DFT results

amorphous phase of In-Ga-Zn-O with 1:3:2 cation stoichiometry, In atom (bonded to 5 O; 2.22 Å from the defect) at an O vacancy (charge +2; the missing O was bonded to 2 In and 2 Zn; nearest metals In at 2.0 Å, In at 2.2 Å, Zn at 2.7 Å, Zn at 3.2 Å and Zn at 3.7 Å) / DFT (r2SCAN) (remark: not checked against measurements; a learned potential made the glass; without the cell's charged background, about 0.2 eV higher per unit of positive charge; with the core hole its sign may differ) / initial-state In 1s core-level shift (CLS) from the mean In binding energy in the defect-free film: 0.56 eV / In 1s binding energy shift without final-state effects, relative to the same atom in the absence of the defect: 0.20 eV
amorphous phase of In-Ga-Zn-O with 3:1:1 cation stoichiometry, In atom (bonded to 5 O; 2.24 Å from the defect) at an O vacancy (charge +2; the missing O was bonded to 2 In and 2 Zn; nearest metals In at 2.2 Å, In at 2.3 Å, Zn at 2.4 Å, Zn at 2.8 Å and Zn at 3.0 Å) / DFT (r2SCAN) (remark: not checked against measurements; a learned potential made the glass; without the cell's charged background, about 0.2 eV higher per unit of positive charge; with the core hole its sign may differ) / initial-state In 1s core-level shift (CLS) from the mean In binding energy in the defect-free film: 0.39 eV / In 1s binding energy shift without final-state effects, relative to the same atom in the absence of the defect: 0.42 eV
amorphous form of InGaZnO4, In atom (bonded to 6 O; 3.10 Å from the defect) at interstitial H (charge +1; as a hydroxyl; nearest metals Zn at 2.5 Å, Zn at 2.5 Å, In at 2.6 Å, In at 2.8 Å and In at 3.1 Å) / DFT (r2SCAN) (remark: not checked against measurements; a learned potential made the glass; includes a lasting rearrangement of the glass; without the cell's charged background, about 0.2 eV higher per unit of positive charge; with the core hole its sign may differ) / initial-state In 1s core-level shift (CLS) from the mean In binding energy in the defect-free film: -0.18 eV / In 1s binding energy shift without final-state effects, relative to the same atom in the absence of the defect: 0.07 eV
amorphous In-Ga-Zn oxide (In:Ga:Zn = 2:1:1), In atom (bonded to 5 O; to 6 O without the defect; 3.53 Å from the defect) at an O vacancy (charge +2; the missing O was bonded to 3 In; nearest metals In at 2.2 Å, In at 2.5 Å, Ga at 2.7 Å, Zn at 2.7 Å and Zn at 2.8 Å) / DFT (r2SCAN) (remark: not checked against measurements; a learned potential made the glass; includes a lasting rearrangement of the glass; without the cell's charged background, about 0.2 eV higher per unit of positive charge; with the core hole its sign may differ) / initial-state In 1s core-level shift (CLS) from the mean In binding energy in the defect-free film: 0.27 eV / In 1s binding energy shift without final-state effects, relative to the same atom in the absence of the defect: 0.23 eV